Computed values

formula & system & method & remark & Gd–As bond-stretching stiffness for each of the 4 As atoms closest to Gd [eV/Å²] \\
\hline
indium(III) arsenide & substitutional gadolinium impurity at the indium site (Gd_In), charge-neutral & PBEsol & the host's gap nearly or wholly closes in this functional & 6.0 \\